Calculated properties

Compound, Symmetry, Case, Functional, Average surface energy of the two slab faces [J m-2], Tensile surface stress averaged over both faces and all in-plane directions [N/m]
Ti3SiO, No. 63, "(001) surface, Ti-terminated, with O beneath and, on the other side, TiSi-terminated, with Ti beneath", r2SCAN, 2.30, 3.3
Mg3Pd4Ga, I4/mmm, "(101) surface, ending in Mg over Pd and Mg and, on the other side, ending in Pd over Ga", r2SCAN, 1.33, 1.6
praseodymium ruthenium antimonide (PrRu4Sb12), No. 204, "(211) surface, Sb-terminated, with PrRu2 beneath and, on the other side, Sb-terminated, with Sb and Sb beneath", r2SCAN, 1.11, 0.3
La3Ru4Sn13, Pm-3n, "(111) surface, ending in 3 Sn over 3 Sn and, on the other side, ending in 3 Sn over Sn and 3 Sn", r2SCAN, 1.14, 0.5